Computed values

crystal  theory  remark  conduction-band offset (CdSe minus CdS) [eV]
cubic CdS(110) covered by cubic CdSe(110)  hybrid DFT (HSE06)  this method missed its lab check  -0.10